First-principles data

Pd5SbTe in P4/mmm, no. 123 / r²SCAN / minimum Pd–Te interatomic distance 2.69 angstrom / shortest Pd–Pd distance 2.80 angstrom / minimum Pd–Sb interatomic distance 2.80 angstrom
MnNi6As in P4/mmm / r²SCAN / real dielectric function ε1(633 nm) -5.7 / imaginary part of the dielectric constant at a wavelength of 633 nm 30
La2Ni4PdGe3 in P-4m2, no. 115 / r²SCAN / minimum Ni–Ge interatomic distance 2.38 angstrom / minimum Ni–Pd interatomic distance 2.49 angstrom / minimum La–Ni interatomic distance 3.15 angstrom
MgSc2S3 in P-3m1, no. 164 / r²SCAN / reflectivity at 450 nm 25 % / reflectivity at 550 nm 48 % / reflectivity at 633 nm 45 % / reflectivity at 650 nm 44 %